DFT results

ordered Sc0.125Al0.875N (Cm, no. 8), Ce dopant on a Sc site, chemically ordered alloy by HSE06 (remark: this charge state isn't settled) -> distance between Ce and its nearest neighbor N in the +2 charge state 2.11 Å, Δr(Ce) from the lattice site, q = +2 0.16 Å